Computed values

crystal; system; method; remark; m*_cond (electrons, HSE06 bands) [m_0]
rhombohedral Al4C3; carriers: electrons; a thermal average over PBEsol's bands (fitted to HSE06's); not converged; 0.549